At the r2SCAN+U shifted to the HSE06 gap level, Li₃MnSbO₆ [C2] shows an onset of direct absorption at 1 per μm of 4.33 eV, a theoretical onset above band gap of 0.12 eV, an onset of direct absorption at 10 per μm of 4.54 eV, a direct absorption at 589 nm of 0.00 per μm and an efficiency of an ideal solar cell 0.5 μm thick by direct absorption of 0.0 %.